{"formula": "Si₂Ge≡Si• defect at the SiO2/Si0.5Ge0.5(001) interface, Si0.5Ge0.5 pseudomorphic to Si", "case": "0.8 Å into the Si0.5Ge0.5 from interface 2, total charge 0, reaction: Si• + H2 → Si-H + H", "xc": "DFT-HSE06", "remark": "one path at one site in one model; this method missed its lab check", "reaction energy from isolated reactants to isolated products [eV]": 1.16}